Simulation summary

Compound & Symmetry & System & Theory & Result \\
\hline
Y$_{2}$NiAs$_{2}$ & No. 194 & Sc$_{Y}$ center, 1-in-12 replacement & MS1 & density of electronic states g(E) within roughly 0.4 eV on either side of the Fermi level 0.276 states/eV per atom \\
Mg$_{5}$YPt & No. 63 & Ni$_{Pt}$ center, 1-in-6 replacement & HSEsol & density of electronic states g(E) within roughly 0.4 eV on either side of the Fermi level 0.402 states/eV per atom \\
HfZrTaS$_{6}$ & No. 149 & - & DFT (r2SCAN) & density of electronic states g(E) within roughly 0.4 eV on either side of the Fermi level 0.396 states/eV per atom \\
SrRh$_{4}$Si$_{3}$ & No. 123 & V$_{Si}^{×}$ center (8-fold site), 32-atom simulation cell & r2SCAN+D3(BJ)+SOC & density of electronic states g(E) within roughly 0.4 eV on either side of the Fermi level 0.396 states/eV per atom \\
Ru3PtPd2Si3 & Pm & - & MS0 & density of electronic states g(E) within roughly 0.4 eV on either side of the Fermi level 0.617 states/eV per atom \\
InPd$_{4}$Sb$_{3}$ & No. 44 & - & DFT (r2SCAN) & density of electronic states g(E) within roughly 0.4 eV on either side of the Fermi level 0.417 states/eV per atom; isotropic shear modulus μ (Hill approximation) 32.60 GPa; isotropic Young's modulus in the Voigt–Reuss–Hill (VRH) scheme 89.40 GPa; Poisson's ratio (Voigt–Reuss–Hill average) 0.371; longitudinal sound speed in the polycrystalline material 4.152 km s⁻¹; polycrystalline shear wave velocity 1.879 km s⁻¹ \\
RhCoCu2Al6 & #156 & - & DFT (PBEsol) & density of electronic states g(E) within roughly 0.4 eV on either side of the Fermi level 0.346 states/eV per atom \\
RuCoNi$_{2}$Si$_{8}$ & No. 69 & - & DFT (r2SCAN) & density of electronic states g(E) within roughly 0.4 eV on either side of the Fermi level 0.273 states/eV per atom \\
BaPtN & P42/mmc & - & DFT (PBEsol) & density of electronic states g(E) within roughly 0.4 eV on either side of the Fermi level 0.290 states/eV per atom \\
Y$_{2}$Pt$_{10}$AlGa$_{3}$ & No. 38 & - & DFT (PBEsol) & density of electronic states g(E) within roughly 0.4 eV on either side of the Fermi level 0.248 states/eV per atom; enthalpy of mixing ΔH$_{mix}$ from the I4/mmm end members YPt$_{5}$Al$_{2}$ and YPt$_{5}$Ga$_{2}$ -0.005 meV/atom \\
La$_{2}$Rh$_{3}$Zn & No. 166 & H$_{i}^{×}$ center, 24-atom simulation cell & DFT (PBEsol) & density of electronic states g(E) within roughly 0.4 eV on either side of the Fermi level 0.469 states/eV per atom \\
FeNi$_{4}$ & No. 87 & - & PBEsol+SOC & density of electronic states g(E) within roughly 0.4 eV on either side of the Fermi level 1.176 states/eV per atom; highest spin magnetic moment among all atomic sites 2.728 μ_B; highest atom-resolved orbital moment m$_{L}$ in absolute value 0.053 μ_B \\